Computed values

In2LaPd4Sr (P-6m2, no. 187) by DFT-r2SCAN -> unscreened plasma energy of the conduction electrons 4.93 eV, lowest bare plasma energy over all polarisations 3.37 eV, lowest plasmon excitation energy 9.98 eV, localized surface plasmon resonance quality factor −ε1/ε2 at 633 nm 0.36, total solar absorptance of an opaque surface 38 %, luminous transmittance of a 10 nm thick film 44 %
Pd2PtSn (F-43m, no. 216) by DFT-r2SCAN -> unscreened plasma energy of the conduction electrons 7.07 eV, lowest plasmon excitation energy 17.70 eV, localized surface plasmon resonance quality factor −ε1/ε2 at 633 nm 0.68, total solar absorptance of an opaque surface 33 %, luminous transmittance of a 10 nm thick film 40 %, interband ε2 averaged over 800–2500 nm 15
Sc7Rh2Se2 (Imm2) by DFT-r2SCAN -> unscreened plasma energy of the conduction electrons 1.50 eV, lowest bare plasma energy over all polarisations 1.05 eV, lowest plasmon excitation energy 15.49 eV, localized surface plasmon resonance quality factor −ε1/ε2 at 633 nm 0.05, total solar absorptance of an opaque surface 50 %, luminous transmittance of a 10 nm thick film 41 %
Nb5Ga2As (I4/mcm) by DFT-r2SCAN -> unscreened plasma energy of the conduction electrons 2.38 eV, lowest plasmon excitation energy 19.71 eV, total solar absorptance of an opaque surface 44 %, luminous transmittance of a 10 nm thick film 22 %, width of the hyperbolic frequency range 0.00 eV, interband ε2 averaged over 800–2500 nm 43
AuBa4RhZn2 (P-6m2, no. 187) by r2SCAN+rVV10 -> unscreened plasma energy of the conduction electrons 2.15 eV, lowest bare plasma energy over all polarisations 2.08 eV, lowest plasmon excitation energy 4.39 eV, width of the transparency window above the plasmon 0.00 eV, localized surface plasmon resonance quality factor −ε1/ε2 at 633 nm 0.41, total solar absorptance of an opaque surface 43 %
Sb2ScYZr2 (I4mm, no. 107) by DFT-r2SCAN -> unscreened plasma energy of the conduction electrons 3.29 eV, lowest bare plasma energy over all polarisations 2.54 eV, lowest plasmon excitation energy 15.86 eV, total solar absorptance of an opaque surface 49 %, luminous transmittance of a 10 nm thick film 35 %, width of the hyperbolic frequency range 0.00 eV
Ba2YHfO6 (Fm-3m) by DFT-r2SCAN -> unscreened plasma energy of the conduction electrons 1.92 eV, lowest plasmon excitation energy 1.09 eV, width of the transparency window above the plasmon 4.64 eV, total solar absorptance of an opaque surface 83 %, luminous transmittance of a 10 nm thick film 96 %, interband ε2 averaged over 800–2500 nm 0.55
La2Pd3Zn6 (P-62m) by DFT-r2SCAN -> unscreened plasma energy of the conduction electrons 4.38 eV, lowest bare plasma energy over all polarisations 3.93 eV, lowest plasmon excitation energy 11.66 eV, localized surface plasmon resonance quality factor −ε1/ε2 at 633 nm 0.65, total solar absorptance of an opaque surface 32 %, luminous transmittance of a 10 nm thick film 26 %
YNi4As2 (P42/mnm) by DFT-r2SCAN -> unscreened plasma energy of the conduction electrons 2.92 eV, lowest bare plasma energy over all polarisations 2.55 eV, lowest plasmon excitation energy 18.66 eV, localized surface plasmon resonance quality factor −ε1/ε2 at 633 nm 0.16, total solar absorptance of an opaque surface 44 %, luminous transmittance of a 10 nm thick film 34 %
Cu2ScSi2 (I4/mmm, no. 139) by DFT-r2SCAN -> unscreened plasma energy of the conduction electrons 4.53 eV, lowest bare plasma energy over all polarisations 4.21 eV, lowest plasmon excitation energy 17.57 eV, total solar absorptance of an opaque surface 45 %, luminous transmittance of a 10 nm thick film 24 %, width of the hyperbolic frequency range 0.00 eV
NbW3 (Fm-3m, no. 225) by DFT-r2SCAN -> unscreened plasma energy of the conduction electrons 7.20 eV, lowest plasmon excitation energy 15.25 eV, localized surface plasmon resonance quality factor −ε1/ε2 at 633 nm 0.20, total solar absorptance of an opaque surface 36 %, luminous transmittance of a 10 nm thick film 21 %, interband ε2 averaged over 800–2500 nm 32
Ag9Sc3Zn2 (Immm, no. 71) by DFT-r2SCAN -> unscreened plasma energy of the conduction electrons 4.27 eV, lowest bare plasma energy over all polarisations 3.83 eV, lowest plasmon excitation energy 9.99 eV, localized surface plasmon resonance quality factor −ε1/ε2 at 633 nm 0.81, total solar absorptance of an opaque surface 32 %, luminous transmittance of a 10 nm thick film 38 %